formula; space group; system; theory; remark; result
MgAgAs-type TmAuSn; -; -; DFT-HSE06; -; "S (undoped, τ ∝ 1/DOS, 300 K) 84 uV/K; S (undoped, τ ∝ 1/DOS, 600 K) 44 uV/K; S (undoped, τ ∝ 1/DOS, 900 K) 32 uV/K"
Al4CO4; Cmc2_1; -; DFT-r2SCAN; -; gravimetric heat capacity at constant volume (298 K) 0.768 J/g·K
In2SiTe; I-42d; -; DFT-r2SCAN; -; "NLO coefficient d_powder 163 pm/V; max. d_SHG (all polarizations parallel) 223 pm/V; Miller's delta 0.128 pm/V"
CsMgH3; R-3m; n-type carriers; r2SCAN+SOC; -; "largest ratio of power factor to scattering time at 300 K 2.6 ×10¹⁰ W/(m K² s); largest ratio of power factor to scattering time at 600 K 7.2 ×10¹⁰ W/(m K² s); largest ratio of power factor to scattering time at 900 K 13 ×10¹⁰ W/(m K² s)"
Cs3Bi; Fm-3m; n-type carriers; r2SCAN+SOC; The undoped crystal's own electrons and holes change the coefficient by 10 μV/K or more up to 10¹⁸ per cm³ at 900 K, and the second set's often at heavier doping and lower temperature too. Those values hang on the gap, and on giving electrons and holes the same relaxation time. r2SCAN usually makes a gap too narrow. HSE06 gives these bands a gap of 0.54 eV; "S at carrier concentration 1e+18 cm⁻³ and T = 300 K -261 uV/K; S at carrier concentration 1e+19 cm⁻³ and T = 300 K -99 uV/K; S at carrier concentration 1e+20 cm⁻³ and T = 300 K -39 uV/K"
Mg3AsP; P21/m; -; r2SCAN and r2SCAN+rVV10; -; static k value 10.9
Ca2MoO5; C2; n-type carriers; HSE06+SOC; The electrons are so heavy that they may hop rather than move in bands, which the calculation assumes; "S at carrier concentration 1e+18 cm⁻³ and T = 900 K -869 uV/K; S at carrier concentration 1e+19 cm⁻³ and T = 900 K -671 uV/K; S at carrier concentration 1e+20 cm⁻³ and T = 900 K -473 uV/K; S at carrier concentration 1e+21 cm⁻³ and T = 900 K -275 uV/K"
Sm3FeAlS7; P6_3; evaluated at temperature T = 300 K; DFT-r2SCAN; -; "frequency at which the normalised accumulated lattice thermal conductivity for 100 nm crystallites reaches 50% 40 cm^-1; frequency at which the normalised accumulated lattice thermal conductivity for 100 nm crystallites reaches 90% 178 cm^-1"